Calculated properties

| formula | space group | system | functional | remark | result |
|---|---|---|---|---|---|
| C6Si5Sn | No. 8 | neutral C monovacancy (site 5 of 6), simulation box of 24 atoms | PBEsol+D3(BJ) | - | computed gap between the highest occupied and lowest unoccupied levels 0.000 eV |
| ordered Ga0.5Al0.5P0.5Sb0.5 | No. 156 | - | PBEsol | - | computed gap between the highest occupied and lowest unoccupied levels 0.000 eV; computed widest band gap in the vicinity of the Fermi level 0.228 eV |
| C6Si5Ti | No. 156 | neutral antisite Si on the C sublattice (site 4 of 6), simulation box of 48 atoms | r²SCAN | - | computed gap between the highest occupied and lowest unoccupied levels 0.000 eV |
| ordered Ge0.0625Si0.9375 | No. 8 | P-on-Si substitution (site 3 of 15), substitution level 1/45 | WC | - | computed gap between the highest occupied and lowest unoccupied levels 0.000 eV |
| WSeS (tungsten sulfoselenide) | No. 187 | P-on-S substitution (site 2 of 2), substitution level 1/12 | r²SCAN | - | computed gap between the highest occupied and lowest unoccupied levels 0.000 eV |
| Si6Ge5Sn | P3m1 | neutral Ge vacancy (site 1 of 5), 36-atom cell | PBEsol | doubtful: the moment doesn't fit the electron count, so bands are partly filled on this k-mesh | computed gap between the highest occupied and lowest unoccupied levels 0.000 eV |
| LuSe2Tl | No. 166 | neutral Se monovacancy, simulation box of 28 atoms | PBE0 | - | computed gap between the highest occupied and lowest unoccupied levels 1.398 eV |
| Ga3NP2 | P3m1 | C substituting for N, 1 in 4 | PBE | - | computed gap between the highest occupied and lowest unoccupied levels 0.000 eV |
| ReSTe | F-43m | As substituting for S, 25% As | TPSS | - | computed gap between the highest occupied and lowest unoccupied levels 0.000 eV |
| Sb4Se3Te3 | P-1 | Si substituting for Sb (site 1 of 2), 1 in 12 | rVV10 | - | computed gap between the highest occupied and lowest unoccupied levels 0.000 eV |
| ordered ZnS0.5Se0.5 | No. 156 | Sb-on-Se substitution (site 2 of 4), x_Sb = 25% | PBEsol | - | computed gap between the highest occupied and lowest unoccupied levels 0.000 eV |
| AgBa2Sb | No. 225 | Se-on-Sb substitution, substitution level 1/8 | PBE | - | computed gap between the highest occupied and lowest unoccupied levels 0.000 eV |